Calculated properties

orthorhombic In₂Sc₂AlN₅ (#44) by DFT (PBEsol) => hole effective mass mh* harmonically averaged over directions 0.476 mₑ
cubic Mg₃CaTe₄ (#221) by GLLB-SC => hole effective mass mh* harmonically averaged over directions 0.342 mₑ
CuAuV2O6 (R3) by DFT (PBEsol) (remark: doubtful: it relaxed to a cell whose proportions differ from the given one's by over 8%) => hole effective mass mh* harmonically averaged over directions 1.789 mₑ, highest zone-center phonon frequency of the computed cell 716.8 cm-1, enthalpy of mixing ΔH_mix from the R-3 end members CuVO₃ and AuVO₃ 38.18 meV per atom
rhombohedral Al₅PAsSb₃ (#160) by v2-sregTM => hole effective mass mh* harmonically averaged over directions 0.253 mₑ
rhombohedral AuBa₂N (#160) by WC => hole effective mass mh* harmonically averaged over directions 1.081 mₑ
tetragonal Pb₂CdSeTe₂ (#119) by DFT (PBEsol) (remark: doubtful) => hole effective mass mh* harmonically averaged over directions 1.116 mₑ
monoclinic TiAg₂NaF₇ (#8) by LDA+U (remark: doubtful) => hole effective mass mh* harmonically averaged over directions 5.491 mₑ
monoclinic Ag₂Ba₂S₂Se (#12) by DFT (PBEsol) => hole effective mass mh* harmonically averaged over directions 0.717 mₑ, Hill shear modulus 19.88 GPa, Hill Young's modulus EH 51.95 GPa, ν (Hill average) 0.306, speed of sound (longitudinal, polycrystalline) 3.594 km/s
orthorhombic WAgCuS₄ (#23) by DFT-LDA => hole effective mass mh* harmonically averaged over directions 0.988 mₑ, enthalpy of mixing ΔH_mix from the I-42m end members Cu₂WS₄ and Ag₂WS₄ -5.265 meV per atom, Hill shear modulus 22.64 GPa, Hill Young's modulus EH 56.77 GPa, highest zone-center phonon frequency of the computed cell 457.2 cm-1, ν (Hill average) 0.254
SrV2O6 (C2/m) by DFT (PBEsol) (remark: doubtful) => hole effective mass mh* harmonically averaged over directions 7.282 mₑ
monoclinic TiSiC₂ (#8) by r2SCAN-L => hole effective mass mh* harmonically averaged over directions 1.672 mₑ
Ca3MgPNI2 (Pm) by r2SCAN+rVV10 (remark: doubtful) => hole effective mass mh* harmonically averaged over directions 0.732 mₑ